Calculations on a Ga atom (bonded to 4 O; 2.75 Å from the defect) at interstitial H (charge -1; as a hydroxyl; nearest metals Ga at 2.4 Å, In at 2.6 Å, Ga at 2.7 Å, Zn at 2.8 Å and In at 3.3 Å) in InGaZnO4 (amorphous) with DFT (r2SCAN) (remark: such values missed their lab check; a learned potential made the glass; it may ionize in a larger cell; metals trap two of the electrons, and in HSE06 such forms are almost never as stable as charge +1) yield a nuclear quadrupole coupling constant C_Q of ⁷¹Ga of -16.4 MHz and a quadrupole asymmetry parameter η of 0.46.